Simulation summary

crystal & space group & case & functional & ħω_p (Drude) [eV] \\
\hline
Ni2SiP3 & P21 & wavelength: 633, thickness: 10 & PBEsol, from the optical spectrum & 3.44 \\
mercury gold niobium fluoride Hg2AuNbF6 & P-31m & - & r2SCAN, from the optical spectrum & 5.25 \\
ordered Mg0.2Zn0.8Ag & C2/m & - & r2SCAN, from the optical spectrum & 5.18 \\
Mg3HfPd4 & Im-3m & wavelength: 633, thickness: 10 & PBEsol, from the optical spectrum & 5.59 \\
Pd-In-Sn compound PdIn2Sn2 & P4bm & - & r2SCAN, from the optical spectrum & 5.26 \\
Hf-Ni-Be compound HfNiBe & P-6m2 & wavelength: 1064, thickness: 10 & r2SCAN, from the optical spectrum & 5.19 \\
barium yttrium telluride BaYTe2 & P6_3/mmc & wavelength: 633, thickness: 200 & PBEsol, from the optical spectrum & 3.36 \\
TiO & P-62m & - & r2SCAN+rVV10, from the optical spectrum & 1.93 \\
Na-Ba-Bi compound NaBa2Bi3 & I4mm & - & r2SCAN+rVV10, from the optical spectrum & 4.74 \\
zirconium ruthenium boride ZrRuB3 & Cmcm & wavelength: 450, thickness: 10 & PBEsol, from the optical spectrum & 3.63 \\
ZrPtP & Pnma & wavelength: 633, thickness: 10 & PBEsol, from the optical spectrum & 2.89 \\
Na-Ba-Pt compound Na2BaPt & Cmcm & - & r2SCAN, from the optical spectrum & 3.27 \\
Pd-Tl compound Pd2Tl & P6_3/mmc & - & r2SCAN, from the optical spectrum & 5.28 \\
NiBe & Pm-3m & wavelength: 555, thickness: 10 & PBEsol, from the optical spectrum & 6.57 \\
LiCa2CuBi4 & P-4m2 & - & r2SCAN+rVV10, from the optical spectrum & 4.71 \\
KCuTe2 & I4/mmm & - & r2SCAN+rVV10, from the optical spectrum & 5.05 \\
magnesium aluminum silicide Mg4Al4Si3 & Immm & wavelength: 300, thickness: 10 & PBEsol, from the optical spectrum & 7.55 \\
yttrium ruthenium germanide Y2Ru2Ge & Immm & - & r2SCAN, from the optical spectrum & 3.29 \\
Mg2Pt2Al & I4/mmm & wavelength: 633, thickness: 10 & r2SCAN, from the optical spectrum & 6.67 \\
scandium titanium silicide ScTiSi & P4/nmm & wavelength: 633, thickness: 10 & PBEsol, from the optical spectrum & 2.86 \\
NaCl-type thorium monophosphide & - & - & r2SCAN, from the optical spectrum & 5.63 \\
Na7CdBC57 & P1 & wavelength: 633, thickness: 10 & r2SCAN, from the optical spectrum & 2.95 \\
palladium antimonide & Pm-3m & - & r2SCAN, from the optical spectrum & 7.90 \\
NaW2O6 & Fm-3m & - & r2SCAN, from the optical spectrum & 4.61 \\